an As dangling bond (backed by one Al, one Ga and one In) with added F near the interface of Al2O3 on As-terminated In0.5Ga0.5As(001), 1.1 Å into the In0.5Ga0.5As from interface 1, the upper As-terminated (001) face of In0.5Ga0.5As against Al2O3
functional: TASK
remark: one site in one model; one charge is only metastable; a lower structure may be missing; the passivant doesn't stay bonded at the defect; the defect moves or rebonds away from this site; the same calculation in HSE06 missed its lab check
ε(-1/-2) − E_VBM, In₀.₅Ga₀.₅As: 1.12 eV